Task: estimate the r2SCAN-D4//PBE0-D3(BJ) result for the gas-phase reaction VCl2 → VCl + Cl.
Answer: bond strength as the dissociation enthalpy at T = 298 K 460.0 kJ/mol

Q: What does r2SCAN give for C at the coincidence interface of Rh(111) with N-terminated wurtzite AlN(000-1) (most stable site, one solute atom per 0.75 nm², matched at 4:3 surface cells, rotated by 30°, AlN strained by -0.1% and -0.1%) (remark: an idealized interface, with no sites tried inside the AlN)?
A: The smallest C-N spacing around the C solute is 1.36 angstrom, the net atomic charge of the C solute (Bader) is 0.12 e and the site volume of the C solute from Voronoi tessellation is 8.5 Å³.

Q: What does r2SCAN-D4//ωB97X-D3(BJ) give for gaseous MoOCl(OMe) (name: chloro(methoxo)oxomolybdenum) (remark: not checked against measurements)?
A: The vertical IP is 8.29 eV, the adiabatic ionisation energy is 7.96 eV, the E(neutral) − E(anion) with both at the neutral equilibrium geometry is 1.19 eV, the electron affinity E(optimized neutral) − E(optimized anion) is 1.35 eV and the VDE of the anion is 1.48 eV.

Task: estimate the transition-state theory on rev-vdW-DF2//r2SCAN+rVV10 result for the reaction O-[C6H11]* + MoCl5 → O-MoCl4* + [C6H11]Cl at a full inhibitor layer of 3-hexyne (bound by hexyne + H* → C6H11*; 2.7 per nm²) on amorphous TiO<sub>2</sub> surface bearing 4.1 OH groups per nm² (in-plane cell area 1.46 nm², pressure of the gas 10 Pa) (remark: not checked against measurements; an unconfirmed saddle; one patch of a glass that a learned potential made; with estimated vibrations).
Answer: log10 of the first-order rate constant for reaction of the adsorbed species, in s⁻¹, at 400 °C 3.9

Task: estimate the HSE06 on r2SCAN geometries result for a Zn atom (bonded to 4 O; 2.46 Å from the defect) at interstitial H (charge -1; as H on metal; nearest metals Zn at 1.6 Å, Zn at 1.8 Å, Zn at 1.8 Å, Zn at 2.5 Å and Zn at 3.3 Å) in a-InZnO (In:Zn = 1:3) (remark: such values missed their lab check; a learned potential made the glass; usually not the lowest form at this charge).
Answer: QCC C_Q for Zn-67 -12.5 MHz

Task: estimate the r2SCAN + Boltzmann transport with a constant relaxation time result for niobium monosulfide (NbS) (No. 187) (r2SCAN-relaxed structure) (remark: this method missed its lab check on Hall coefficients for a constant mean free path).
Answer: 295 K ordinary Hall coeff. (low field, B along a, − for electrons, + for holes) -0.780 ×10⁻¹⁰ m³/C, low-field ordinary Hall coeff. (295 K, B ∥ c, n-type negative) -2.06 ×10⁻¹⁰ m³/C and directionally averaged low-field Hall coefficient R<sub>0</sub> at T = 295 K -1.21 ×10⁻¹⁰ m³/C

Task: estimate the r2SCAN result for an O atom (neighbours Zn at 1.86 Å (which has 3 O), Ga at 1.94 Å (6 O), In at 2.14 Å (5 O); 3.13 Å from the defect) at an O vacancy (charge +1; the missing O was bonded to 1 In, 1 Ga and 1 Zn; nearest metals Ga at 1.7 Å, Zn at 2.0 Å, In at 2.1 Å, In at 3.3 Å and Zn at 3.4 Å) in amorphous mixed oxide of indium, gallium and zinc in the atomic proportions 2:1:2 (remark: not checked against measurements; a learned potential made the glass; the structure isn't a minimum in HSE06; this form is never the stable one in HSE06).
Answer: A<sub>iso</sub>(¹⁷O) -29.1 MHz, principal value of A(¹⁷O) with the smallest magnitude -16.9 MHz, principal value of A(¹⁷O) with the second-largest magnitude -17.2 MHz and largest-magnitude principal value of the ¹⁷O hyperfine tensor -53.1 MHz

Task: estimate the optB88-vdW//rev-vdW-DF2 result for the surface reaction Al(CH3)Cl2(a) → AlCl2(a) + CH3(a) over Al-terminated TiAl(110) (γ phase) (remark: this method puts whole depositions too far uphill).
Answer: reaction energy with each species adsorbed separately 0.34 eV

Q: What does PBEsol give for the junction with 4 atomic layers of bcc Mo(110) sandwiched between two bcc W(110) electrodes (bottom-up layer order, up to 0.4% applied strain, close-packed rows parallel) (remark: the same calculation in r2SCAN missed its lab check; an idealized interface)?
A: The interfacial adhesion energy between the Mo and the upper W is 6.71 J/m^2.

Task: estimate the LAK on r2SCAN geometries result for an O atom (bonded to 4 In; 2.70 Å from the defect) at interstitial H (charge -1; as a hydroxyl; nearest metals In at 2.5 Å, Ga at 2.5 Å, In at 2.6 Å, In at 2.6 Å and In at 2.9 Å) in amorphous In-Ga oxide (In:Ga = 2:1) (remark: such values missed their lab check; a learned potential made the glass; it may ionize in a larger cell; metals trap two of the electrons, and in HSE06 such forms are almost never as stable as charge +1; includes a lasting rearrangement of the glass).
Answer: C_Q (e²qQ/h) of ¹⁷O -2.27 MHz

Q: What does transition-state theory on r2SCAN+rVV10 give for the reaction RuO4 → RuO3* + O* at a full inhibitor layer of butanal (bound by butanal → C4H7O* + ½ H2; 3.8 per nm²) on Ru (0001), bare (in-plane cell area 1.57 nm², pressure of the gas 10 Pa) (remark: not checked against measurements; from a constrained structure, not a true saddle; the adsorbed precursor is ionized, so this holds only at about one per cell; the inhibitors move aside, over an unknown barrier; the rate leaves out the wait in a deeper state, so may be far too fast; the top may be a constrained point on the way into the layer; with estimated vibrations)?
A: The log10 of the net turnover frequency in s⁻¹ at 150 °C, neglecting competing reactions is 4.3, the log10 of the net turnover frequency in s⁻¹ at 250 °C, neglecting competing reactions is 4.2 and the log10 of the net turnover frequency in s⁻¹ at 350 °C, neglecting competing reactions is 4.0.

Task: estimate the transition-state theory on ωB97M-V//r2SCAN+rVV10 result for the reaction O-H* + Ru(dmpd)2 → O-Ru(dmpd)* + Hdmpd (Ru(dmpd)2 = bis(2,4-dimethylpentadienyl)ruthenium) at a full inhibitor layer of acetic acid (bound by AcOH + OH* → C2H3O2* + H2O; 0.7 per nm²) on methylated a-SiO<sub>2</sub> slab modeling SiOCH, bearing 2.8 Si-CH<sub>3</sub> groups and 1.4 OH groups per nm² (in-plane cell area 1.45 nm², pressure of the gas 10 Pa) (remark: not checked against measurements; a higher saddle may lie on the way; from a constrained structure, not a true saddle; one patch of a glass that a learned potential made; the slab may have a lower form; the true top may be higher; with estimated vibrations).
Answer: Arrhenius activation energy E<sub>a</sub> with the adsorbed state as initial state, T = 250 °C 2.60 eV, log10 of the first-order rate constant for reaction of the adsorbed species, in s⁻¹, at 250 °C -10.7, log10 of the back-reaction rate constant in s⁻¹ at 250 °C 11.5 and log10 of the reactive uptake coefficient at 250 °C -23.8

Task: estimate the r2SCAN result for HfO<sub>2</sub> in the tetragonal P42/nmc structure with Al replacing 6.25% of the cations, charge-balanced by vacancies on 1.56% of the O sites (coherent with the (111) plane of the polar phase at -1% biaxial strain, in its own most stable orientation, one SQS supercell (Hf<sub>30</sub>Al<sub>2</sub>O<sub>63</sub>)) (remark: the same calculation in r2SCAN+rVV10 missed its lab check; the tetragonal cell is distorted, and is tetragonal only on average).
Answer: relative energy (polar Pca2_1 film = 0) 11.4 meV per formula unit

Q: What does HSE06 give for a Si atom (bonded to 4 N at 1.66 to 1.74 Å; 3.1 Å from the defect's centre; 6.8 Å into the amorphous Si3N4 from the interface) at an N vacancy (charge -3; 4.6 Å into the amorphous Si3N4 from the interface) in a stack of SiO2 on Si3N4 (remark: one small model of the interface; atoms move off their sites)?
A: The ground-state IAO charge of Si is 1.49 e.

Task: estimate the r2SCAN result for a Zn atom (bonded to 4 O; 2.85 Å from the defect) at an O vacancy (charge +2; the missing O was bonded to 1 Ga and 2 Zn; nearest metals Zn at 2.6 Å, Zn at 2.8 Å, Zn at 2.9 Å, Ga at 2.9 Å and Ga at 3.5 Å) in InGaZnO<sub>4</sub> with an amorphous structure (remark: not checked against measurements; a learned potential made the glass; without the cell's charged background, about 0.2 eV higher per unit of positive charge; with the core hole its sign may differ).
Answer: initial-state Zn 1s core-level binding energy shift relative to the Zn average in the defect-free film 0.05 eV and initial-state ΔBE(Zn 1s) vs. the same atom without the defect 0.21 eV

Task: estimate the DD-PBE0 on HSE06 geometries result for P at the Al position in corundum (alumina) (charge -3, spin 1/2, about C1 symmetry, nucleus: O with 3 Al at 1.77 to 1.83 Å, 2.38 Å from the atom with the most spin) (remark: this charge is never the stable one).
Answer: isotropic ¹⁷O hyperfine constant A<sub>iso</sub> -80.2 MHz, axial component of the ¹⁷O hyperfine tensor, (A∥ − A<sub>iso</sub>)/2 -12.5 MHz, quadrupolar coupling constant χ of oxygen-17 3.60 MHz and Voronoi atomic spin population ρ 0.081 electrons

Q: What does r2SCAN give for a Zn atom (bonded to 4 O; 3.75 Å from the defect) at an O vacancy holding one H (charge -1; as H on metal; the missing O was bonded to 2 Ga and 2 Zn; nearest metals Ga at 1.8 Å, Zn at 2.6 Å, Zn at 2.8 Å, Zn at 3.3 Å and Zn at 3.4 Å) in a-GaZnO (Ga:Zn = 1:2) (remark: such values missed their lab check; a learned potential made the glass; metals trap two of the electrons, and in HSE06 such forms are almost never as stable as charge +1; includes a lasting rearrangement of the glass)?
A: The QCC C_Q for Zn-67 is 18.2 MHz and the asymmetry η<sub>Q</sub> of the quadrupole coupling tensor is 0.80.

Q: What does r2SCAN give for a Zn atom (bonded to 3 O; to 4 O without the defect; 1.84 Å from the defect) at an O vacancy (charge 0; the missing O was bonded to 3 In and 1 Zn; nearest metals In at 1.5 Å, Zn at 1.8 Å, In at 2.3 Å, In at 2.9 Å and Zn at 3.3 Å) in amorphous mixed oxide of indium, gallium and zinc in the atomic proportions 5:1:6 (remark: such values missed their lab check; a learned potential made the glass)?
A: The QCC C_Q for Zn-67 is -19.6 MHz and the asymmetry η<sub>Q</sub> of the quadrupole coupling tensor is 0.83.

Task: estimate the r2SCAN-D4//ωB97X-D3(BJ) result for the loss of AsH<sub>3</sub> from MoCl<sub>5</sub>(AsH<sub>3</sub>) to give MoCl<sub>5</sub> in the gas phase (remark: not checked against measurements).
Answer: bond cleavage energy at 0 K 0.35 eV

Q: What does r2SCAN with HSE06 band edges give for Ga at the In position in cubic indium oxide (at the 8a Wyckoff position, CN = 6 (O), d<sub>avg</sub> = 2.18 Å, Δμ<sub>i</sub> = 0 for all exchanged species, referenced to the pure elements) (remark: not checked against measurements)?
A: The E<sub>form</sub> (E<sub>F</sub> at midgap) is -0.16 eV and the favoured charge state with the Fermi energy at the middle of the band gap is 0.00 e.

Task: estimate the r2SCAN+rVV10 result for the band of the Si-H stretch of SiH3 bonded to Si (2 modes per cell) at the reacting site after the step Si2H6(g) → Si2H5* + H* (at two bonded surface atoms (bare Ge and bare Ge)) on Ge(110) with adsorbed H covering the rest of the surface (simulation cell of 1.4 nm²) (remark: the product may have lower forms).
Answer: d<sub>avg</sub> of the bonds involved in the stretching mode 1.485 angstrom and bond-parallel Cartesian force constant k<sub>∥</sub> between the two bonded atoms 16.6 eV/Å²

Task: estimate the r2SCAN+rVV10 result for the reaction Hf(NMe2)4 → HfC8H24N4(H)* (in which the surface's O-H bond parts, with what it took from the surface in brackets; Hf(NMe2)4 = tetrakis(dimethylamido)hafnium) at a full inhibitor layer of hexamethyldisilazane (bound by SiMe3(NHSiMe3) + H* → SiC3H9* + SiC3H11N; 2.5 per nm²) on amorphous HfO<sub>2</sub> surface bearing 6.7 OH groups per nm² (supercell area of 1.19 nm²) (remark: not checked against measurements; one patch of a glass that a learned potential made).
Answer: energy of the transition state with respect to the separated reactants -0.47 eV, activation barrier relative to the adsorbed state 0.35 eV and shift of the transition-state energy by the inhibitor, inhibited less uninhibited surface, each at its best site 1.98 eV

Task: estimate the rev-vdW-DF2 result for CH<sub>3</sub>CO* → CH<sub>3</sub>* + CO* on Ni-terminated δ-Ni<sub>2</sub>Si(100) (b < a < c) (remark: not checked against measurements).
Answer: reaction energy with each species adsorbed separately -0.44 eV

Q: What does detailed balance with unit sticking on r2SCAN+rVV10//rev-vdW-DF2 give for SiCl2 adsorbed on Si-terminated MnP-type RhSi(011) (axes b < a < c) (remark: the same calculation in rev-vdW-DF2 missed its lab check on binding energies)?
A: The log10 of the rate constant for desorption in s⁻¹ at 200 °C is -15.2, the log10 of the rate constant for desorption in s⁻¹ at 300 °C is -9.6 and the log10 of the rate constant for desorption in s⁻¹ at 400 °C is -5.7.